surface reaction cyclo[C(CH₂CH₃)CH₂CH₂CHCHCH](ads) → cyclo[C(CH₂CH₃)CH₂CHCHCHCH](ads) + H(ads) on Mo(111) by optB88-vdW//rev-vdW-DF2 (remark: the same calculation in rev-vdW-DF2 missed its lab check) → activation barrier from the adsorbed reactant 0.35 eV, energy of the transition state relative to the gas-phase reactant -2.12 eV
breakdown of SiH(CH₃)₃* into SiH(CH₃)₂* and CH₃* on an Ru(0001) surface carrying a preadsorbed Si layer of 11.8 atoms per nm², periodic surface cell of 1.02 square nanometres by rev-vdW-DF2 (remark: this method missed its lab check on clean surfaces' barriers; the surface itself rearranges; the layer rearranges into a lower form than its reference; the barrier may be too high, as the path starts above the reactants' lowest state; counts from the reactant's rearranged layer; the top may be too high, as its layer is in a higher form than the reactant's) → activation barrier from the adsorbed reactant 1.35 eV